## ZrMoO4(112) surface in I4_1/amd
r²SCAN+U+rVV10 results
ionisation energy: 6.29 eV

## LiNi2O4(110) surface in Imma
r²SCAN+U+rVV10 results
ionisation energy: 6.40 eV

## rhombohedral LaOF(0001) surface
r²SCAN+rVV10 results
ionisation energy: 6.02 eV

## CsYMo2O8(100) surface in P2/c
r2SCAN meta-GGA results
ionisation energy: 5.21 eV

## Ba2SnTe3(20-1) surface in C2/c
r²SCAN+rVV10 results
ionisation energy: 4.41 eV

## CuGeAsSe(110) surface in Pmn2_1
r2SCAN meta-GGA results
ionisation energy: 5.06 eV

## Sr3Zr2O7 in I4/mmm, (100) surface
r²SCAN+rVV10 results
ionisation energy: 4.25 eV

## SrBiVO5(10-2) surface in P-1
DFT (PBEsol) results
ionisation energy: 6.52 eV

## La2NbO5 in C2/m, (110) surface
r2SCAN meta-GGA results
ionisation energy: 1.58 eV

## Y6UO12 in R-3, (0001) surface
r2SCAN meta-GGA results
ionisation energy: 6.07 eV

## KBiW2O8(010) surface in C2/c
r2SCAN meta-GGA results
ionisation energy: 5.34 eV

## Na2TeO4(110) surface in Pbcn
r2SCAN meta-GGA results
ionisation energy: 5.97 eV

## alpha-Na2IrO3(10-1) surface
r2SCAN meta-GGA results
ionisation energy: 3.35 eV

## AgBiO2(001) surface in P2_1/m
r²SCAN+rVV10 results
ionisation energy: 5.06 eV

## Sr3FeRhO6(11-20) surface in R-3c
r2SCAN meta-GGA results
ionisation energy: 2.34 eV

## walstromite (BaCa2Si3O9), (001) slab
r2SCAN meta-GGA results
ionisation energy: 5.87 eV

## β-CuB4O7(110) surface
r²SCAN+U results
ionisation energy: 7.54 eV

## norsethite BaMg(CO3)2(01-18) surface in R-3c
r2SCAN meta-GGA results
ionisation energy: 6.05 eV

## LiGe2N3(110) surface in Cmc2_1
r²SCAN+rVV10 results
ionisation energy: 5.91 eV

## lammerite (Cu3(AsO4)2), (010) slab
r2SCAN meta-GGA results
ionisation energy: 6.82 eV

## orthorhombic LaFeO3(100) surface
r2SCAN meta-GGA results
ionisation energy: 5.20 eV

## antifluorite Rb2O(111) surface
r2SCAN meta-GGA results
ionisation energy: 1.70 eV

## NaIn2PSe2(001) surface in I-4m2
r²SCAN+rVV10 results
ionisation energy: 3.33 eV

## ScBO3(010) surface in C2/c
r2SCAN meta-GGA results
ionisation energy: 7.07 eV

## V(SH)S in P21/m, (001) surface
r2SCAN meta-GGA results
ionisation energy: 4.69 eV

## Ra3GeO5 in I4/mcm, (101) surface
r2SCAN meta-GGA results
ionisation energy: 4.01 eV

## Magnéli phase V5O9(10-2) surface in P-1
r²SCAN+U+rVV10 results
ionisation energy: 5.25 eV

## Ni4Nb2O9 in Pbcn, (100) surface
r2SCAN meta-GGA results
ionisation energy: 5.63 eV

## RbInTe2(110) surface in I4/mcm
r2SCAN meta-GGA results
ionisation energy: 3.44 eV

## CdZn4Te5(11-20) surface in P3m1
r2SCAN meta-GGA results
ionisation energy: 5.52 eV

## Ba3Lu2O6(001) surface in I4/mmm
r2SCAN meta-GGA results
ionisation energy: 4.18 eV

## Ba2LuAuO4 in P4/mmm, (110) surface
r2SCAN meta-GGA results
ionisation energy: 4.71 eV